We ran DFT (LDA) on Sc3In3Ga2N8 in P2/m (remark: doubtful: it includes the strain energy of another functional's geometry) and found that its formation energy per atom is -0.90 eV per atom.

We ran hybrid DFT (HSE06) on orthorhombic ZrNb$_{2}$C$_{2}$ in Immm and found that its formation energy per atom is -0.82 eV per atom.

When trigonal HfMoSi$_{2}$C$_{4}$ in P3m1 is calculated with TPSS (remark: doubtful: it includes the strain energy of another functional's geometry), the formation energy per atom is 0.02 eV per atom.

When In4NSb3 in Pmm2 is calculated with hybrid DFT (HSE06), the formation energy per atom is 0.04 eV per atom.